DFT results

* ordered GaP0.5Sb0.5 (I-42d, #122), (110) surface, film thickness 8.2 Å: DFT-PBEsol electron affinity χ 4.10 eV
* double perovskite La2MgGeO6, Pb substitutional on Mg, site fraction 1/4: hybrid DFT (HSE06) calculated widest band gap in the vicinity of the Fermi level 3.636 eV, calculated E_LUMO − E_HOMO 3.636 eV
* AuNi, (001) thin film, ≈14-Å-thick layer: DFT (r2SCAN) (remark: doubtful) work function φ 4.93 eV
* Ru3NbGe2 (P4/mmm, #123), (101) surface, film thickness 8.6 Å: mBEEF work function φ 4.44 eV
* Rb2TeO2F4 (I4/m): HISS+SOC calculated band gap 6.43 eV
* NbTaCAs (P-3m1, #164), Si substitutional on As, site fraction 1/8: rMS-RPBEl (remark: doubtful: it includes the strain energy of another functional's geometry) ΔE_sub 0.52 eV
* ordered PtSe1.5Te0.5 (P21/m, #11), ultrathin sheet, N = 2 layers: r²SCAN+D3(BJ) nearest-neighbor distance averaged over all atoms 2.536 Å, thickness t measured between outermost atomic centres 19.12 Å, mean interlayer d-spacing 10.73 Å
* ordered Mg0.25Cd0.75S0.5Te0.5 (Cm, #8), (010) surface, film thickness 4.3 Å: DFT-PBEsol electron affinity χ 3.47 eV